At the DFT-LDA level, a CuInP2S6-type monolayer of CuInP2Se6 at the transition state of uniform polarization reversal (the polar form is taken with its dipole pointing up, doped by two symmetric gates, carriers at 300 K, atoms held fixed) (remark: not checked against measurements) shows an electronic free energy relative to its polar form with 10×10¹³ holes per cm² of -96.11 meV per 10-atom cell, an electronic free energy relative to its polar form with 3×10¹³ holes per cm² of 8.71 meV per 10-atom cell, an electronic free energy relative to its polar form with 1×10¹³ holes per cm² of 39.80 meV per 10-atom cell, an electronic free energy relative to its polar form with no carriers of 55.65 meV per 10-atom cell, an electronic free energy relative to its polar form with 1×10¹³ electrons per cm² of 55.11 meV per 10-atom cell and an electronic free energy relative to its polar form with 3×10¹³ electrons per cm² of 50.02 meV per 10-atom cell.
According to harmonic transition-state theory on rev-vdW-DF2, the reaction between adsorbed Ru(acac)2 and one oxygen adatom on Ru(10-15) yielding surface-bound Ru(CH3C(O)CHC(CH2)O)(acac) and OH species (acac: acetylacetonate) (remark: this method missed its lab check on barriers; the barrier may be too low, as DFT didn't follow the whole path) has a log10 of the forward rate coefficient in s⁻¹ per surface site at 200 °C, for unit coverages of the reactants of -2.7, a log10 of the forward rate coefficient in s⁻¹ per surface site at 300 °C, for unit coverages of the reactants of -0.1, a log10 of the forward rate coefficient in s⁻¹ per surface site at 400 °C, for unit coverages of the reactants of 1.8 and a lg(k_rev/s⁻¹) at 300 °C, site-normalised, unit coverages of -2.6.
At the HSE06-D3(BJ)//r2SCAN+rVV10 level, the reaction SiH3* → SiH2* + H* (decomposition of an adsorbed fragment; the group's H moves to a surface Si atom that is three or more bonds from its site, and its Si atom bonds to a surface Si atom that is two bonds from its site) at the two atoms of one dimer (Si-SiH3 and Si-H) on otherwise clean Si(001)-2×1 with one P atom occupying the closest equivalent top site that is not bonded to the site (surface supercell of 2.36 nm²) (remark: not checked against measurements; a bare dimer is flat rather than buckled in some state) shows an energy of the products relative to the reactants of -0.54 eV and a reaction energy into the product at the optimal site identified of -0.83 eV.
At the CCSD(T)//ωB97X-D3(BJ) level, dissociative ionization of gas-phase CoH2F by electron impact to give CoHF⁺ + H + 2e⁻ (remark: not checked against measurements; some of this molecule's thresholds have a large triples correction; a ground state's spin is unsure; a species has a lower, rearranged form) shows a thermochemical threshold at 0 K of 11.34 eV.
At the r2SCAN+rVV10 level, Rh_5 cluster on the clean α-Al2O3(0001) surface (best structure from the search, no reaction with the substrate) (remark: this method missed its lab check; the flat form isn't level) shows an average adatom–adatom binding energy per atom of the cluster, isolated-adatom reference (positive = attractive) of 1.54 eV, a detachment energy of one atom to an isolated adatom of 2.14 eV, a ΔE per atom relative to bulk metal of 2.14 eV, an average energy per atom needed to remove all atoms of the cluster from the surface to vacuum as free atoms of 3.65 eV and an E_frag (3 + 2 atoms, fragments adsorbed) of 3.15 eV.
According to rev-vdW-DF2, HfCl4 adsorbed on Mo(110)-(2×1)-O with 0.5 ML O in threefold hollows (coverage 0.89 per nm², reacted: split into HfCl3 (on Mo and O) and Cl (on Mo), 1 Hf-Cl bond opened) (remark: not checked against measurements; other products may be lower) has an energy of reactive adsorption from the gas phase, negative for exothermic adsorption of -2.36 eV.
At the r2SCAN meta-GGA level, a Ga atom (bonded to 4 O; 3.62 Å from the defect) at interstitial H (charge -1; as H on metal; nearest metals Zn at 1.7 Å, Zn at 1.8 Å, Zn at 1.9 Å, In at 3.3 Å and In at 3.3 Å) in amorphous In-Ga-Zn oxide (In:Ga:Zn = 5:1:3) (remark: not checked against measurements; a learned potential made the glass; usually not the lowest form at this charge; without the cell's charged background, about 0.2 eV higher per unit of positive charge; with the core hole its sign may differ) shows an initial-state gallium 1s core-electron binding energy minus its mean value in the film without defects of -0.75 eV and an initial-state Ga 1s core-level binding energy shift relative to the same atom in the defect-free structure of -0.21 eV.
At the HSE06 ΔSCF level, a Si atom (bonded to 4 O at 1.60 to 1.63 Å; 4.6 Å into the amorphous SiO2 from the interface) in a stack of SiO2-covered Si(110) (model #2) (remark: atoms' shifts narrowly missed their lab check; one small model of the interface; the frozen core made Si's shifts 12% too large in test molecules; includes this model's interface dipole) shows a Si 2p core-level shift with respect to the mean binding energy in the silicon interior of 3.80 eV.
According to r2SCAN+rVV10, a free-standing (110) film of 8 cation layers cut from monoclinic (P21/c) ZrO2 (with 1 × (O replaced by NH) on each face per 39 Å² cell) (remark: the same calculation in HSE06 missed its lab check; sensitive to the arrangement of H; the k-mesh can miss a band edge) has an ionisation potential from the bulk valence band maximum averaged over the two faces of 5.82 eV.
According to optB86b-vdW on r2SCAN geometries, a Hf-on-Al substitution in TiAl3 (I4/mmm, No. 139) (most favorable crystallographically distinct site) (remark: not checked against measurements) has a Hf impurity formation energy, referenced to bulk Hf and bulk Al of 0.50 eV.
According to vdW-DF2, HCl adsorbed on the clean Au(111) surface (molecular adsorbate, areal density 0.86 nm⁻²) (remark: the same calculation in r2SCAN+rVV10 missed its lab check; the real surface's reconstruction is left out) has a binding energy to the surface (negative if bound) of -0.18 eV.
At the r2SCAN+rVV10 level, the reaction Si* + F* + H2(g) → SiH* + HF(g) at a top Si atom (originally bonded to 3 O and 1 F) on α-cristobalite SiO2(101) with an F coverage of 4.9 nm⁻² (cell area 1.63 nm²) (remark: not checked against measurements) shows a reaction energy of ligand uptake of 1.46 eV.
According to binary-encounter-Bethe (BEB) theory on Hartree-Fock orbitals with an ωB97M-V threshold, gaseous IrCl(NH2) (name: amidochloroiridium) (remark: not checked against measurements; Hartree-Fock's electronic state may differ from DFT's; a ground state's spin is unsure) has a Maxwellian-averaged ionization rate coefficient at an electron temperature of 2 eV of 3.8e-16 m³/s, a Maxwellian-averaged ionization rate coefficient at an electron temperature of 3 eV of 2.9e-15 m³/s, a Maxwellian-averaged ionization rate coefficient at an electron temperature of 5 eV of 1.7e-14 m³/s and a Maxwellian-averaged ionization rate coefficient at an electron temperature of 10 eV of 8.5e-14 m³/s.
At the PBEsol + a Boltzmann size-effect model level, Heusler Ru2NbAl (no grain boundaries, completely diffuse surface scattering, orientation average) (remark: not checked against measurements; its bulk resistivity comes from a calculation that missed its lab check; it has a gap in HSE06, so may be no metal) shows an electrical resistivity as a 5 nm thin film at 295 K of 101 micro-ohm cm, an electrical resistivity as a 10 nm thin film at 295 K of 67.6 micro-ohm cm, an electrical resistivity as a 20 nm thin film at 295 K of 48.5 micro-ohm cm and an electrical resistivity as a 50 nm thin film at 295 K of 35.6 micro-ohm cm.
According to r2SCAN+rVV10, the etch step *HfF4 + HF(g) → *HfF4-F + H (on 1 O) (HF splitting its H-F bond) on am-HfO2 with 6.7 F per nm² of surface (Hf site with initial d(Hf–O) = 1.96, 2.03, 2.03 Å and d(Hf–F) = 2.16, 2.18, 2.25, 2.43 Å, 1.19 nm² supercell) (remark: not checked against measurements; a barrierless path may exist; a higher saddle may lie on the way; one patch of a glass that a learned potential made; one site of one small amorphous model; the saddle covers only a later part of the step; the surface is metastable, as it has a lower form) has an activation energy from the adsorbed state of 0.31 eV and a transition state energy with respect to the separated reactants of -0.85 eV.
According to DD-PBE0 on HSE06 geometries, a vacancy of Mg in MgO (Fm-3m) (charge -1, spin 1/2, about C4v symmetry, nucleus: O with 5 Mg at 1.99 to 2.06 Å, 3.06 Å from the atom with the most spin, mean of 4 alike) (remark: HSE06, which gave the structure, may spread the hole too far) has an isotropic hyperfine parameter a for ¹⁷O of -2.96 MHz, an anisotropic ¹⁷O hyperfine coupling constant b (A∥ = a + 2b) of -3.77 MHz, a ¹⁷O quadrupole coupling constant of 1.21 MHz and a net spin within the atom's Voronoi cell of 0.020 electrons.
At the PBE0-D3(BJ)//ωB97X-D3(BJ) level, the gas-phase dissociative electron attachment e⁻ + Mo(iPrCp)2H → Mo(iPrCp)2⁻ + H (remark: not checked against measurements) shows a thermochemical threshold at 0 K of 2.04 eV.
According to HSE06-D3(BJ)//r2SCAN+rVV10, the ligand transfer F* + SiCl4 → Cl* + SiFCl3, which hands Cl to a top Ga atom (originally bonded to 5 F) on five-coordinate site of GaF3(01-12) (cell area 2.01 nm²) (remark: r2SCAN+rVV10 missed its lab check on barriers) has an activation energy from the adsorbed state of 0.36 eV, a transition state energy with respect to the separated reactants of -0.27 eV, a reverse barrier from the adsorbed products of 0.65 eV and a largest cumulative energy rise from any state to a later one on the reaction and desorption pathway of 0.39 eV.
At the r2SCAN+rVV10 level, an unsupported 10-cation-layer Hf0.5Zr0.5O2 (101) slab cleaved from the tetragonal P42/nmc phase (indices based on a 3.6 × 3.6 × 5.2 Å unit cell, layered Hf/Zr ordering, bare surfaces) (remark: not checked against measurements) shows a surface formation energy (mean of both faces) of 1.51 J/m^2, a relative energy ΔE referenced to monoclinic P21/c bulk of 307.1 meV per cation, a polymorph energy of the bulk from which the slab was cut, measured from the monoclinic (P21/c) bulk of 94.9 meV per cation and an absolute value of the vacuum-level discontinuity across the film of 0.02 eV.
At the r2SCAN meta-GGA level, a Zn atom (bonded to 4 O; 3.75 Å from the defect) at an O vacancy (charge +2; the missing O was bonded to 4 Zn; nearest metals Zn at 2.2 Å, Zn at 2.3 Å, Zn at 2.5 Å, Zn at 2.6 Å and Zn at 2.7 Å) in amorphous In-Ga-Zn oxide (In:Ga:Zn = 1:3:6) (remark: such values missed their lab check; a learned potential made the glass) shows an electric quadrupole interaction constant C_Q(⁶⁷Zn) of -17.1 MHz and a quadrupole asymmetry parameter η of 0.05.
According to r2SCAN+rVV10, anatase TiO2:Ta,N (1 Ta replacing Ti, 1 N replacing O, 8-formula-unit cell) (lowest-energy configuration found, relaxed to zero stress, space group Cm) (remark: not checked against measurements) has a mean bond distance around Ti of 1.951 Å, a min. Ti bond length of 1.884 Å, a CN_eff(Ti) of 5.9, a Δr_max(Ti) from the ideal site of 0.08 Å, a mean bond distance around Ta of 1.984 Å and a min. Ta bond length of 1.948 Å.
At the r2SCAN molecular dynamics level, the recoil ejection of GeCl from the surface of Si0.5Ge0.5(100)-(2×1), with one Cl on each dimer atom (kick along the outward normal to the group GeCl as a whole, which has 1 Ge-Ge and 2 Ge-Si bonds to the surface and whose Ge lies 2.07 Å below the highest atom, 1.22 nm² cell at 0 K, one trajectory after a recoil of 7.664 eV) shows a restoring force on the GeCl group at t = 156.27 fs of 0.64 eV/Å and a restoring force on the GeCl group at t = 192.04 fs of 0.38 eV/Å.
According to HISS, a N antisite on the Ga site in GaN (spin magnetic moments of 1 and 0 μB in charge states +3 and +2, respectively) has a mass-weighted atomic displacement between the relaxed +3 and +2 charge states of 1.93 amu^½ Å and a ΔR_max between charge states +3 and +2 of 0.15 Å.
At the transition-state theory on ωB97M(2)//PBE0-D3(BJ) level, the gas-phase reaction TaCl4(NHMe) → TaHCl4 + HN=CH2 (remark: not checked against measurements; the saddle lies below the separated products) shows a log10(k∞/s⁻¹) at 200 °C of -7.9, a log10(k∞/s⁻¹) at 300 °C of -4.3 and a log10(k∞/s⁻¹) at 400 °C of -1.8.
At the scalar-relativistic MP2 level, a single gas-phase pair of neutral Zn and Nb atoms (lowest electronic state found, classical scattering, repulsive part of the potential, vs. center-of-mass energy) (remark: not checked against measurements; less sure, as one determinant describes the pair poorly) shows a cross section for momentum transfer at an energy of 100 eV of 4.09 Å².
According to r2SCAN+rVV10//rev-vdW-DF2, the elementary step CH3NH* → CH3* + NH* on CoSi(100) with mixed Co/Si termination (remark: the same calculation in rev-vdW-DF2 missed its lab check; the slab's lower magnetic state isn't used) has a forward barrier E_a,fwd, referenced to the adsorbed reactant of 1.95 eV.
According to HSE06 (partly with r2SCAN force constants) + T-matrix and Boltzmann transport, a B-on-Ga substitution in alpha-Ga2O3 (neutral, B relaxed off-center, defect concentration 1 × 10²⁰ cm⁻³, directionally averaged) (remark: the same calculation in r2SCAN missed its lab check; the change in the bonds probably reaches beyond the atoms calculated) has a LTC at 300 K with the defect modelled solely by its mass difference ΔM of 14.3 W/mK and a LTC at 300 K with the defect modelled solely by changes in interatomic force constants of 12.3 W/mK.
At the r2SCAN ΔSCF on r2SCAN+rVV10 geometries level, a Si atom (in Cl5Si2; bonded to 2 Cl and Si, and to O of the surface) of reacted Si2Cl6 (split into Cl5Si2 (on O) and Cl (on Ga)) on amorphous InGaZnO4 surface with OH at an areal density of 6.9 nm⁻² (adsorbate coverage of 0.86 per nm²) (remark: its lab check passed, but had no case like this; one small patch, and a learned potential made the glass; the surface is metastable, as it has a lower form; other products may be lower) shows a Si 2p3/2 core-electron binding energy (CEBE) from the adsorbate-free substrate's vacuum level on a scale anchored to one measured line of 107.43 eV.
At the B3LYP-D4/C-PCM with no outer waters level, the monocation [Ni(C4H4NO2)(H2O)5]⁺ in water solution (octahedral, triplet, ligand bound by 1 amide N; ligand, in any protonation state: succinimidate) shows a length of the O–H bond to the most positive H atom of 0.971 Å, a zero-point vibrational energy of 539.3 kJ mol⁻¹ and a CN of Ni of 6.
At the optB88-vdW//rev-vdW-DF2 level, the reaction Cu(Cp)* + H* → Cu* + CpH* on Al-terminated θ-CuAl2(001) (remark: this method puts whole depositions too far uphill; the surface itself rearranges) shows a ΔE_r (each adsorbed species calculated separately) of -0.35 eV.
At the PBEsol on r2SCAN geometries level, Ge migration by the interstitial mechanism in TaC (Fm-3m) (remark: not checked against measurements) shows a migration barrier in all three dimensions of 3.57 eV, a dissolution energy of Ge at the rate-limiting saddle point (reference: bulk germanium) of 12.51 eV, an energy cost of the true interstitial over the most stable form, where it replaces a host atom on its site of 1.32 eV and a direct interstitial hopping barrier (no intermediate substitutional configuration) of 2.25 eV.
At the ωB97M-V//ωB97X-D3(BJ) level, gaseous ZnMe(NHMe) (name: methyl(methylamido)zinc) shows a N 2p character of the orbital vacated on vertical ionization of 84 %, a H 1s character of the orbital vacated on vertical ionization of 10 % and a root-mean-square (RMS) radius of the orbital from which the electron is removed in vertical ionization of 1.4 Å.